First-principles data

formula, symmetry, functional, calculated smallest direct gap [eV]
triclinic BaNiP₂O₇, P1̄, r²SCAN+U, 3.91